Pt2Se2TeS [Pm]
functional: PET-OMat-S (machine-learned potential)
remark: doubtful: it includes the strain energy of another functional's geometry
energy of mixing ΔE<sub>mix</sub> (reference states: PtSeTe and PtSeS, both in space group P3m1): 12.87 meV atom⁻¹